Q: What does LC-ωPBE-D3(BJ)/SMD//B3LYP-D4 give for Ge–Ge bond cleavage by water in the Ge cluster model GeH(OH)2-GeH3 in the aqueous phase (neat H₂O, 3 added explicit H₂O, associative route other than the lowest-lying one located) (remark: this method missed its lab check; ωB97M-V's barriers for Ge and SiGe are far above those from measured etch rates)?
A: The Gibbs energy of activation at 25 °C taken as the largest increase from the reactants or any preceding minimum is 161.5 kJ/mol.

Task: estimate the ωB97M-V/C-PCM//B3LYP-D4 result for Ge(GeH3)2(OH)–SiH3 + H2O (aqueous Ge–Si cleavage, SiGe cluster model) (microsolvated by 3 additional waters, in pure water, direct adduct-free channel, not the lowest channel located) (remark: this method missed its lab check; rough, as a constrained structure stands in for a saddle; ωB97M-V's barriers for Ge and SiGe are far above those from measured etch rates).
Answer: Gibbs energy of activation at 25 °C taken as the largest increase from the reactants or any preceding minimum 185.1 kJ/mol

Q: What does ωB97M-V/C-PCM//B3LYP-D4 give for the aqueous cleavage of the Si-O bond of Si(OH)-O at a corner of the cage Si4O6, whose other corners bear H (a cluster model of SiO2) by HF with H3O⁺ (3 further explicit waters, etchant at 1 mol/L, its parts already together, associative path) (remark: this method missed its lab check)?
A: The Gibbs energy of activation at 25 °C taken as the largest increase from the reactants or any preceding minimum is 64.0 kJ/mol and the log10 k (Eyring, per bond, k in s⁻¹, 25 °C, 1 M preassociated etchant) is 1.6.

Q: What does LC-ωPBE-D3(BJ)/SMD//B3LYP-D4 give for the aqueous cleavage of the Si-O bond of Si(CH2NH2)(OH)2-OSiH3 (a cluster model of a low-k film or a silane's monolayer) by OH⁻ (3 further explicit waters, etchant at 1 mol/L, an alternative to the lowest path found, associative path) (remark: this method missed its lab check)?
A: The Gibbs energy of activation at 25 °C taken as the largest increase from the reactants or any preceding minimum is 69.8 kJ/mol.

Task: estimate the ωB97M-V/C-PCM//B3LYP-D4 result for the aqueous cleavage of the Ge-Si bond of GeH-Si at a corner of a ten-atom cage cut from silicon and capped with H, as on a (111) face, with Si elsewhere (a cluster model of SiGe) by HF (adduct-free direct pathway, 1 M etchant, 3 added explicit waters) (remark: this method missed its lab check; ωB97M-V's barriers for Ge and SiGe are far above those from measured etch rates).
Answer: Gibbs energy of activation at 25 °C taken as the largest increase from the reactants or any preceding minimum 202.9 kJ/mol and lg(k/s⁻¹) per bond from Eyring theory at 25 °C and c(etchant) = 1 mol/L -22.7

Task: estimate the ωB97M-V/C-PCM//B3LYP-D4 result for the cleavage of the Ge–Si bond by aqueous HF2⁻ in the Ge(OH)2F-SiH3 cluster model of SiGe (explicit solvation by 3 further H2O, 1 mol dm⁻³ etchant, by an associative mechanism) (remark: this method missed its lab check; B3LYP-D4 and ωB97M-V disagree, so the saddle may be misplaced; ωB97M-V's barriers for Ge and SiGe are far above those from measured etch rates).
Answer: Gibbs energy of activation at 25 °C taken as the largest increase from the reactants or any preceding minimum 145.3 kJ/mol and lg(k/s⁻¹) per bond from Eyring theory at 25 °C and c(etchant) = 1 mol/L -12.7

Q: What does r²SCAN-D4/SMD//B3LYP-D4 give for the aqueous cleavage of the Si-Si bond of SiH2(OH)-SiH2OH (a cluster model of silicon) by water (3 further explicit waters, in pure water, associative path) (remark: this method missed its lab check)?
A: The Gibbs energy of activation at 25 °C taken as the largest increase from the reactants or any preceding minimum is 104.5 kJ/mol and the log10 of the Eyring rate constant per bond (s⁻¹) in pure water at 25 °C is -5.5.

Task: estimate the PBE0-D3(BJ)/SMD//B3LYP-D4 result for the aqueous cleavage of the Si-O bond of Si(CH3)(OH)2-OH (a cluster model of a low-k organosilicate) by H3PO4 (3 further explicit waters, etchant at 1 mol/L, associative path) (remark: this method missed its lab check).
Answer: Gibbs energy of activation at 25 °C taken as the largest increase from the reactants or any preceding minimum 70.6 kJ/mol and lg(k/s⁻¹) per bond from Eyring theory at 25 °C and c(etchant) = 1 mol/L 0.4

Task: estimate the DLPNO-CCSD(T)/CBS//B3LYP-D4 plus ωB97M-V/SMD solvation result for the aqueous cleavage of the Si-N bond of Si(NHSiH3)2(OH)-NHSiH3 (a cluster model of silicon nitride) by water (3 further explicit waters, in pure water, direct path with no adduct) (remark: this method missed its lab check; ωB97M-V's Si-N barriers are far below those from measured etch rates).
Answer: Gibbs energy of activation at 25 °C taken as the largest increase from the reactants or any preceding minimum 111.1 kJ/mol and log10 of the Eyring rate constant per bond (s⁻¹) in pure water at 25 °C -6.7

Task: estimate the PBE0-D3(BJ)/SMD//B3LYP-D4 result for the wet-etch step in which HCl in water breaks the Si-O bond of the SiO2 cluster model Si(OSiH3)3-OH (3 additional explicit water molecules, 1 M preassociated etchant, direct pathway without adduct formation) (remark: this method missed its lab check).
Answer: Gibbs energy of activation at 25 °C taken as the largest increase from the reactants or any preceding minimum 88.1 kJ/mol and log10 k (Eyring, per bond, k in s⁻¹, 25 °C, 1 M preassociated etchant) -2.6

Q: What does ωB97M-V/C-PCM//B3LYP-D4 give for the cleavage of the Si–C bond in Si(OH)F2-CH2SiH3 (model cluster for SiC or SiCO) by aqueous OH⁻ (explicit solvation by 3 further H2O, 1 mol dm⁻³ etchant, by an associative mechanism) (remark: this method missed its lab check)?
A: The Gibbs energy of activation at 25 °C taken as the largest increase from the reactants or any preceding minimum is 123.1 kJ/mol and the lg(k/s⁻¹) per bond from Eyring theory at 25 °C and c(etchant) = 1 mol/L is -8.8.

Task: estimate the ωB97M-V/SMD//B3LYP-D4 result for the aqueous cleavage of the Si-N bond of SiH(NH2)2-NHSiH3 (a cluster model of hydrogen-rich nitride or polysilazane) by acid hydrolysis with H3O⁺ (3 further explicit waters, etchant at 1 mol/L, an alternative to the lowest path found, associative path) (remark: this method missed its lab check; ωB97M-V's Si-N barriers are far below those from measured etch rates).
Answer: Gibbs energy of activation at 25 °C taken as the largest increase from the reactants or any preceding minimum 78.0 kJ/mol

Task: estimate the ωB97M-V/C-PCM//B3LYP-D4 result for the Si(NH2)-NH + H3PO4 reaction (aq, Si–N cleavage, corner site of the Si4(NH)6 cage model of silicon nitride, other corners bearing H) (3 extra explicit H2O, [etchant] = 1 M, associative alternative to the lowest pathway found) (remark: this method missed its lab check; ωB97M-V's Si-N barriers are far below those from measured etch rates).
Answer: Gibbs energy of activation at 25 °C taken as the largest increase from the reactants or any preceding minimum 25.0 kJ/mol

Task: estimate the ωB97M-V/C-PCM//B3LYP-D4 result for the aqueous cleavage of the Si-O bond of SiF-O at a corner of the cage Si4O6, whose other corners bear H (a cluster model of SiO2) by water (pure water, 3 explicit water molecules added, via the associative pathway) (remark: this method missed its lab check).
Answer: Gibbs energy of activation at 25 °C taken as the largest increase from the reactants or any preceding minimum 35.3 kJ/mol and log10 of the Eyring rate constant per bond (s⁻¹) in pure water at 25 °C 6.6

Q: What does PBE0-D3(BJ)/SMD//B3LYP-D4 give for the aqueous Si(OH)3-CH2SiH3 + F⁻ reaction (Si-C cleavage, SiC or SiCO cluster model) (explicit solvation by 4 further H2O, 1 mol dm⁻³ etchant, by an associative mechanism) (remark: this method missed its lab check)?
A: The Gibbs energy of activation at 25 °C taken as the largest increase from the reactants or any preceding minimum is 135.6 kJ/mol and the lg(k/s⁻¹) per bond from Eyring theory at 25 °C and c(etchant) = 1 mol/L is -11.0.

Q: What does ωB97M-V/SMD//B3LYP-D4 give for the aqueous cleavage of the Hf-O bond of Hf(OH)3-OY(OH)2(H2O) (a cluster model of doped or mixed HfO2) by water (hydrolysis pathway, in pure water, 3 extra water molecules treated explicitly) (remark: this method missed its lab check; the metal has fewer neighbors than in many solids, so may react far more easily than its film; the metal may hold too few waters; ωB97M-V's barriers on metals are below measured ones; forms with a further bridge, which can be much lower, were left out)?
A: The Gibbs energy of activation at 25 °C taken as the largest increase from the reactants or any preceding minimum is 61.6 kJ/mol and the log10 of the Eyring rate constant per bond (s⁻¹) in pure water at 25 °C is 2.0.

Task: estimate the r²SCAN-D4/SMD//B3LYP-D4 result for the aqueous oxidation of the Si-H bond of Si(OSiH3)3-H (a cluster model of silicon's native oxide) by H2O2 with H3O⁺ (3 further explicit waters, etchant at 1 mol/L, its parts already together, an alternative to the lowest path found, one-step oxidation) (remark: this method missed its lab check).
Answer: Gibbs energy of activation at 25 °C taken as the largest increase from the reactants or any preceding minimum 88.0 kJ/mol

Q: What does ωB97M-V/C-PCM//B3LYP-D4 give for the oxidation of the Si–Ge bond in SiGe (modeled as the cluster Si(GeH3)(OH)2-GeH3) by H2O2 together with H3O⁺ in water (3 additional explicit water molecules, 1 M preassociated etchant, stepwise oxidation) (remark: this method missed its lab check; ωB97M-V's barriers for Ge and SiGe are far above those from measured etch rates)?
A: The Gibbs energy of activation at 25 °C taken as the largest increase from the reactants or any preceding minimum is 69.1 kJ/mol and the log10 k (Eyring, per bond, k in s⁻¹, 25 °C, 1 M preassociated etchant) is 0.7.

Q: What does ωB97M-V/C-PCM//B3LYP-D4 give for the aqueous cleavage of the Si-H bond of Si(BH3⁻)(SiH3)(OH)-H (a cluster model of silicon with boron) by HF (3 further explicit waters, etchant at 1 mol/L, an alternative to the lowest path found, dissociative path) (remark: this method missed its lab check; rough, as a constrained structure stands in for a saddle)?
A: The Gibbs energy of activation at 25 °C taken as the largest increase from the reactants or any preceding minimum is 114.7 kJ/mol.

Task: estimate the ωB97M-V/SMD//B3LYP-D4 result for the wet-etch step in which H2SO4 in water breaks the Ga-N bond of the GaN cluster model Ga(OH)2(H2O)-NHGa(OH)2(H2O) (3 extra explicit H2O, [preassociated etchant] = 1 M, via initial coordination of the entering group to the metal) (remark: this method missed its lab check; the metal has fewer neighbors than in many solids, so may react far more easily than its film; the metal may hold too few waters; ωB97M-V's barriers on metals are below measured ones; forms with a further bridge, which can be much lower, were left out).
Answer: Gibbs energy of activation at 25 °C taken as the largest increase from the reactants or any preceding minimum 64.8 kJ/mol and log10 k (Eyring, per bond, k in s⁻¹, 25 °C, 1 M preassociated etchant) 1.4

Q: What does r²SCAN-D4/SMD//B3LYP-D4 give for the aqueous cleavage of the Si-Ge bond of Si(OSiH3)(GeH3)2-GeH3 (a cluster model of SiGe under its native oxide) by F⁻ (explicit solvation by 3 further H2O, 1 mol dm⁻³ etchant, by an associative mechanism) (remark: this method missed its lab check; ωB97M-V's barriers for Ge and SiGe are far above those from measured etch rates)?
A: The Gibbs energy of activation at 25 °C taken as the largest increase from the reactants or any preceding minimum is 64.9 kJ/mol and the lg(k/s⁻¹) per bond from Eyring theory at 25 °C and c(etchant) = 1 mol/L is 1.4.

Q: What does PBE0-D3(BJ)/SMD//B3LYP-D4 give for Si–O bond cleavage in Si(OH)2F-OSi(OH)3 (SiO2 cluster model) by two HF molecules in aqueous solution (with 3 extra waters treated explicitly, 1 mol L⁻¹ preassembled etchant, via an associative path other than the lowest path identified) (remark: this method missed its lab check)?
A: The Gibbs energy of activation at 25 °C taken as the largest increase from the reactants or any preceding minimum is 48.6 kJ/mol.

Q: What does r²SCAN-D4/SMD//B3LYP-D4 give for the aqueous oxidation of the Ge-H bond of GeH2(SiH3)-H (a cluster model of SiGe) by peracetic acid (3 further explicit waters, etchant at 1 mol/L, one-step oxidation) (remark: this method missed its lab check; B3LYP-D4 and ωB97M-V disagree, so the saddle may be misplaced; ωB97M-V's barriers for Ge and SiGe are far above those from measured etch rates)?
A: The Gibbs energy of activation at 25 °C taken as the largest increase from the reactants or any preceding minimum is 71.0 kJ/mol and the lg(k/s⁻¹) per bond from Eyring theory at 25 °C and c(etchant) = 1 mol/L is 0.4.

Task: estimate the ωB97M-V/C-PCM//B3LYP-D4 result for the aqueous cleavage of the Si-N bond of Si(OSiH3)2(NH2)-NHSiH3 (a cluster model of silicon oxynitride) by HF with H3O⁺ (3 further explicit waters, etchant at 1 mol/L, its parts already together, associative path) (remark: this method missed its lab check; probably overstates the barrier, as another protonated group would leave first; another path, with a much lower barrier, may be taken instead; ωB97M-V's Si-N barriers are far below those from measured etch rates).
Answer: Gibbs energy of activation at 25 °C taken as the largest increase from the reactants or any preceding minimum 33.3 kJ/mol and log10 k (Eyring, per bond, k in s⁻¹, 25 °C, 1 M preassociated etchant) 7.0

Q: What does DLPNO-CCSD(T)/CBS//B3LYP-D4 plus ωB97M-V/SMD solvation give for Si(OH)F2–OSiH3 + H2O (aqueous Si–O cleavage, SiO2 cluster model) (pure water, 3 explicit water molecules added, via the associative pathway) (remark: this method missed its lab check)?
A: The Gibbs energy of activation at 25 °C taken as the largest increase from the reactants or any preceding minimum is 50.2 kJ/mol and the log10 of the Eyring rate constant per bond (s⁻¹) in pure water at 25 °C is 4.0.

Task: estimate the ωB97M-V/SMD//B3LYP-D4 result for the breaking of the Si-O bond in a cluster model of SiO2, Si(OSiH3)3-OH, by HF with H3O⁺ participation in the aqueous phase (3 additional explicit water molecules, 1 M preassociated etchant, associative pathway) (remark: this method missed its lab check).
Answer: Gibbs energy of activation at 25 °C taken as the largest increase from the reactants or any preceding minimum 71.9 kJ/mol and log10 k (Eyring, per bond, k in s⁻¹, 25 °C, 1 M preassociated etchant) 0.2

Q: What does PBE0-D3(BJ)/SMD//B3LYP-D4 give for the aqueous oxidation of the Ge-Si bond of GeH-Si at a corner of a ten-atom cage cut from silicon and capped with H, as on a (111) face, with Si elsewhere (a cluster model of SiGe) by HO2⁻ (3 further explicit waters, etchant at 1 mol/L, multistep oxidation) (remark: this method missed its lab check; ωB97M-V's barriers for Ge and SiGe are far above those from measured etch rates)?
A: The Gibbs energy of activation at 25 °C taken as the largest increase from the reactants or any preceding minimum is 45.5 kJ/mol and the lg(k/s⁻¹) per bond from Eyring theory at 25 °C and c(etchant) = 1 mol/L is 4.8.

Q: What does ωB97M-V/SMD//B3LYP-D4 give for the aqueous cleavage of the Hf-N bond of Hf(OH)3-NHHf(OH)3 (a cluster model of the oxidised surface of a nitride of Hf) by HCl (3 further explicit waters, etchant at 1 mol/L, its parts already together, a path on which the metal first binds the new group) (remark: this method missed its lab check; the metal has fewer neighbors than in many solids, so may react far more easily than its film; the metal may hold too few waters; ωB97M-V's barriers on metals are below measured ones; forms with a further bridge, which can be much lower, were left out)?
A: The Gibbs energy of activation at 25 °C taken as the largest increase from the reactants or any preceding minimum is 62.6 kJ/mol and the log10 k (Eyring, per bond, k in s⁻¹, 25 °C, 1 M preassociated etchant) is 1.8.

Task: estimate the r²SCAN-D4/SMD//B3LYP-D4 result for the aqueous cleavage of the Si-Si bond of Si(OH)3-SiH3 (a cluster model of silicon) by water (helped by F⁻) (3 further explicit waters, etchant at 1 mol/L, an alternative to the lowest path found, associative path) (remark: this method missed its lab check).
Answer: Gibbs energy of activation at 25 °C taken as the largest increase from the reactants or any preceding minimum 73.1 kJ/mol

Q: What does PBE0-D3(BJ)/SMD//B3LYP-D4 give for the aqueous Si(SiH3)3-H + H2O reaction (Si-H cleavage, Si cluster model) (pure water, 3 explicit water molecules added, via the associative pathway) (remark: this method missed its lab check)?
A: The Gibbs energy of activation at 25 °C taken as the largest increase from the reactants or any preceding minimum is 131.3 kJ/mol and the log10 of the Eyring rate constant per bond (s⁻¹) in pure water at 25 °C is -10.2.

Task: estimate the ωB97M-V/C-PCM//B3LYP-D4 result for SiF3–OSi(OH)F2 + H2O (aqueous Si–O cleavage, SiO2 cluster model) (neat H₂O, 3 added explicit H₂O, associative route other than the lowest-lying one located) (remark: this method missed its lab check; rough, as a constrained structure stands in for a saddle).
Answer: Gibbs energy of activation at 25 °C taken as the largest increase from the reactants or any preceding minimum 31.6 kJ/mol

Q: What does r²SCAN-D4/SMD//B3LYP-D4 give for the aqueous cleavage of the Hf-O bond of Hf(OH)3-OZr(OH)3 (a cluster model of doped or mixed HfO2) by OH⁻ (3 further explicit waters, etchant at 1 mol/L, hydrolysis) (remark: this method missed its lab check; the metal has fewer neighbors than in many solids, so may react far more easily than its film; the metal may hold too few waters; ωB97M-V's barriers on metals are below measured ones; forms with a further bridge, which can be much lower, were left out)?
A: The Gibbs energy of activation at 25 °C taken as the largest increase from the reactants or any preceding minimum is 45.0 kJ/mol and the lg(k/s⁻¹) per bond from Eyring theory at 25 °C and c(etchant) = 1 mol/L is 4.9.